formula; space group; functional; volume per atom [Å³ per atom]
Ru2VSi; Fm-3m; hybrid DFT (HSE06); 12.7